DFT results

Within DFT-r2SCAN, O bound to the Ta vacancy in Ta4N5 [No. 87] (remark: not checked against measurements) is found to have a common logarithm of the vacancy content per matrix atom that puts half of the O in O–vacancy complexes at 100 °C of -9.2, a common logarithm of the vacancy content per matrix atom that puts half of the O in O–vacancy complexes at 400 °C of -5.3 and a common logarithm of the vacancy content per matrix atom that puts half of the O in O–vacancy complexes at 800 °C of -3.5.

O bound to the Nb vacancy in NbC [No. 225] was studied in DFT-r2SCAN (remark: not checked against measurements), where its common logarithm of the vacancy content per matrix atom that puts half of the O in O–vacancy complexes at 100 °C equals -50.2, its common logarithm of the vacancy content per matrix atom that puts half of the O in O–vacancy complexes at 400 °C equals -27.9 and its common logarithm of the vacancy content per matrix atom that puts half of the O in O–vacancy complexes at 800 °C equals -17.5.